Formula  Space group  Case  Theory  Remark  Result  measured
BaPt3ZnSi4  Cmcm  element: Ba  PBEsol, harmonic  -  lowest non-acoustic phonon frequency at Γ using the PBEsol functional (negative values denote imaginary modes) -36 1/cm; PBEsol wavenumber of the highest mode at q = 0 with no LO-TO correction 474 1/cm; PBEsol frequency of the softest cell-doubling mode (negative values denote imaginary modes) -65 1/cm; most negative phonon frequency (PBEsol, 0 if no imaginary modes) -65 1/cm; maximum phonon frequency (PBEsol) 474 1/cm  -
Cs₂Au₂Si  Fd-3m, #227  -  DFT (PBE)  -  crystallographic density D_x 6.43 g/cm³; decomposition energy ΔE_d (compound minus competing phases) 71 meV atom⁻¹; cohesive energy (E_coh) 2.63 eV per atom; DOS at the Fermi level 0.69 per eV per atom  -
CsFeF4  P-62m  -  r²SCAN+U  -  theoretical E_g^dir 3.49 eV  -
CsUTaS₆  Cmme, #67  -  DFT (r2SCAN)  -  net magnetic moment μ 0.00 μB per atom  -
SrAlBO₄  P6₃, #173  -  DFT (PBE)  -  net magnetic moment μ 0.00 μB per atom  -
Li₂MnF₆  P-3m1, #164  -  DFT (r2SCAN)  -  formation energy -2.93 eV per atom  -
Cs₂ThO₃  P6₃/mcm, #193  -  DFT (r2SCAN)  -  crystallographic density D_x 6.43 g/cm³; decomposition energy ΔE_d (compound minus competing phases) 111 meV atom⁻¹; cohesive energy (E_coh) 5.22 eV per atom  Cs2ThO3 (cubic): density = 6.349 g/cm³ (theoretical (X-ray) density)
Sr₄Ta₂O₉  P321, #150  -  DFT (r2SCAN)  -  average volume per atom 15.0 Å³/atom  -
ZnGaAlTe₄  I-4, #82  -  r²SCAN+rVV10  -  net magnetic moment μ 0.00 μB per atom  -
chalcopyrite-type CuFeSe₂  -  -  r²SCAN+rVV10  -  net magnetic moment μ 0.00 μB per atom  -
BaPb₂F₆  Pnma, #62  -  PBE0  -  theoretical bandgap energy 6.45 eV  -
ThMnCo₄  P6₃mc, #186  -  DFT (r2SCAN)  -  theoretical bandgap energy 0.00 eV  -
WSe₂  R3m, #160  -  DFT (PBE)  -  crystallographic density D_x 7.67 g/cm³; decomposition energy ΔE_d (compound minus competing phases) -561 meV atom⁻¹; cohesive energy (E_coh) 5.11 eV per atom  WSe2 (P63/mmc): cohesive energy = 5.13 eV per atom (heats of formation); WSe2 (hexagonal, P63/mmc): density = 9 g/cm³
Fe₃CrO₆  Pna2₁, #33  -  r²SCAN+U  the magnetic order is undecided  net magnetic moment μ 0.00 μB per atom  -
LaU₂Te₆  Immm, #71  -  DFT (PBE)  -  formation energy -0.81 eV per atom  -
TlBiO2Cl2  Pmmn  -  DFT (r2SCAN)  -  crystallographic density D_x 6.91 g/cm³; decomposition energy ΔE_d (compound minus competing phases) 13 meV atom⁻¹; cohesive energy (E_coh) 3.22 eV per atom  -